When MoSTe (P-3m1) is calculated with PET-MAD-S 1.6+D3(BJ) (machine-learned potential), the ΔE_f is -0.61 eV atom⁻¹.